formula; case; method; remark; result
fluorinated (-111) face of monoclinic-phase HfO2 carrying 18.3 fluorine atoms per square nanometer; "surface Hf atom (bonded to 3 O and 4 F, and to O of the adsorbate; 2.1 Å below the adsorbate-free surface's top heavy atom) beside intact adsorbed acetic acid, coverage 0.76 per nm²"; HSE06 ΔSCF on r²SCAN+rVV10 geometries; "its lab check passed, but had no case like this; the surface is metastable, as it has a lower form; its calibration, in a metal, may not carry over; a bond of the surface opens; less sure for a transition metal in a compound"; hafnium 4f7/2 ionisation energy referred to the adsorbate-free surface's vacuum level after calibration against a single measured line 24.99 eV
clean Co(0001); Hf atom (bonded to 4 Cl, and to 3 Co of the surface) of intact adsorbed HfCl4, coverage 1.19 per nm²; r²SCAN ΔSCF on r²SCAN+rVV10 geometries; "its lab check passed, but had no case like this; its calibration, in a metal, may not carry over; about the mean of a spin-split line; less sure for a transition metal in a compound"; Hf 4f7/2 core-electron binding energy (CEBE) from EF on a scale anchored to one measured line 15.63 eV
low-cristobalite SiO2 (101) facet terminated by single silanols at 4.9/nm²; "Hf atom (in C8H21HfN2O; bonded to O and 2 N, and to 2 O of the surface) of the adsorbed product of the step O-Hf(NEt2)3* + H2O → O-Hf(NEt2)2(OH)* + HNEt2 (earlier: Hf(NEt2)4 binds at O-H and loses NEt2 as HNEt2), coverage 0.61 per nm²"; PBEsol ΔSCF on r²SCAN+rVV10 geometries; "its lab check passed, but had no case like this; its calibration, in a metal, may not carry over; the product may have lower forms; less sure for a transition metal in a compound"; hafnium 4f7/2 ionisation energy referred to the adsorbate-free surface's vacuum level after calibration against a single measured line 20.78 eV
bare, unpassivated (001) surface of the C54 polymorph of TiSi2; Hf atom (bonded to 3 N and 2 C, and to 2 Si of the surface) of intact adsorbed HfCp(NMe2)3, coverage 0.64 per nm²; RPBE ΔSCF on r²SCAN+rVV10 geometries; "its lab check passed, but had no case like this; the thin slab distorts; the surface is metastable, as it has a lower form; partly dissociated, with a bond stretched by over 18%; its calibration, in a metal, may not carry over; less sure for a transition metal in a compound"; Hf 4f7/2 core-electron binding energy (CEBE) from EF on a scale anchored to one measured line 15.46 eV